Simulation summary

Calculations on Tl4CuInTe4 in I222 with DFT-HSE06 yield a computed minimum vertical gap between the valence and conduction bands of 1.23 eV.
With DFT-HSE06, we obtain for BaCaPb in Pnma, No. 62 a computed minimum vertical gap between the valence and conduction bands of 0.65 eV, a calculated density of 5.43 g/cm³ and a formation energy with respect to competing phases of -56 meV per atom.
Calculations on RaOs2O6 in Cmcm with DFT-r2SCAN yield a computed minimum vertical gap between the valence and conduction bands of 0.57 eV.
Calculations on FePdF$_{6}$ in R$\bar{3}$, No. 148 with r2SCAN+U yield a computed minimum vertical gap between the valence and conduction bands of 0.64 eV.